r2SCAN+U predicts that LaCrTeO6 in P-31c has a magnetic moment of 0.00 μB/atom.
r2SCAN+rVV10 predicts that hexagonal La10Si8O3 in #191 has a magnetic moment of 0.00 μB/atom.
DFT-r2SCAN predicts that trigonal Ni2SrF6 in #162 (remark: the magnetic order is undecided) has a magnetic moment of 0.44 μB/atom.
DFT-HSE06 gives LiTlPbO4 in Imma a magnetic moment of 0.00 μB/atom.
HSE06+D3 predicts that ZnIn2GeN4 in I-42m has a magnetic moment of 0.00 μB/atom.
DFT-r2SCAN gives Hg2BeTe3 in Cc a magnetic moment of 0.00 μB/atom.
DFT-r2SCAN gives orthorhombic SnZnAg6 in #38 a magnetic moment of 0.00 μB/atom.
DFT (LDA) predicts that orthorhombic HgPbSe in #67 has a magnetic moment of 0.00 μB/atom.
r2SCAN+rVV10 gives KBa2O in Cmme (remark: the magnetic order is undecided) a magnetic moment of 0.05 μB/atom.
r2SCAN+rVV10 gives tetragonal AlRbF4 in #127 a magnetic moment of 0.00 μB/atom.
DFT-r2SCAN gives tetragonal FeLaGe3 in #107 a magnetic moment of 0.24 μB/atom.
DFT-HSE06 gives LaHfSbO6 in P312 a magnetic moment of 0.00 μB/atom.